First-principles data

crystal; symmetry; case; functional; vacuum work function [eV]
Li2Ca2Ta3O10; No. 139; (001) surface; r2SCAN; 1.56